Simulation summary

Q: What does DFT-r2SCAN give for VCo5Pt2 (space group Pmmn)?
A: The ρ is 12.50 g/cm³, the signed distance to the hull of all other phases (positive above) is 28 meV/atom, the cohesive energy (E_coh) is 5.16 eV per atom and the total density of states (TDOS) at E_F is 0.45 per eV per atom.

Task: estimate the DFT-HSE06 result for KScV₃O₅ (space group Pm).
Answer: volume per atom 11 Å^3/atom

Task: estimate the DFT-r2SCAN result for RbPt3Hg5 (space group P6/mmm).
Answer: formation enthalpy -0.2 eV per atom

Task: estimate the r²SCANh result for CsSb₃O₄Cl₂ (space group P1).
Answer: calculated direct band gap 4.85 eV, ρ 3.77 g/cm³ and signed distance to the hull of all other phases (positive above) 42 meV/atom

Task: estimate the DFT-r2SCAN result for SmRu3B2 (space group P6/mmm) (remark: 4f moments left out).
Answer: total magnetic moment per atom 0.0 μ_B/atom

Q: What does r²SCAN+U give for AuVF₆ (space group P1̄)?
A: The volume per atom is 14 Å^3/atom.

Task: estimate the DFT-r2SCAN result for YFe₄Co₄Ni₄ (space group I4/mmm).
Answer: formation enthalpy -0.1 eV per atom

Task: estimate the DFT-r2SCAN result for KAlF₄ (space group P2/c).
Answer: total magnetic moment per atom 0.0 μ_B/atom

Task: estimate the DFT-r2SCAN result for LaCuAu (space group P6₃/mmc).
Answer: formation enthalpy -0.6 eV per atom

Task: estimate the DFT-r2SCAN result for tetragonal Mn3Ge (space group I4/mmm).
Answer: formation enthalpy -0.2 eV per atom

Q: What does DFT-r2SCAN give for LiY2S2F3 (space group P4mm)?
A: The formation enthalpy is -3.3 eV per atom.

Q: What does DFT-r2SCAN give for ScRh₃B (space group Pmm2) (remark: the magnetic order is undecided)?
A: The total magnetic moment per atom is 0.1 μ_B/atom.

Q: What does r²SCAN+U give for Rb₂ZnCrF₆ (space group P4/mmm)?
A: The total magnetic moment per atom is 0.0 μ_B/atom.

Q: What does DFT-HSE06 give for LiLu₂PS₂ (space group P3̄m1)?
A: The calculated direct band gap is 2.36 eV.

Q: What does DFT-r2SCAN give for YMn₂Ru₄Si₂ (space group I4/mmm)?
A: The total magnetic moment per atom is 0.0 μ_B/atom.

Task: estimate the DFT-r2SCAN result for LuAgSn2 (space group P4/mmm).
Answer: modulus of rigidity 23 GPa and elastic modulus (E) 62 GPa